formula & symmetry & system & method & theoretical Eg^dir [eV] & experiment \\
\hline
LiBa2CuBi2 & P-6m2, hexagonal & - & HSE12s & 0.531 & - \\
rhombohedral dibismuth triselenide & R-3m, rhombohedral & -3% uniaxial deformation along [0001] & HSEsol & 0.551 & unstrained Bi2Se3 (tetradymite, R-3m): band gap = 0.27 eV (298 K) \\
TiZr2S3Se3 & P3m1, trigonal & - & evGW@r2SCAN & 1.597 & - \\
Na2TlInF6 & R3, rhombohedral & strained +1.5% in shear between [0001] and [11-20] & HSE06 hybrid DFT & 5.522 & - \\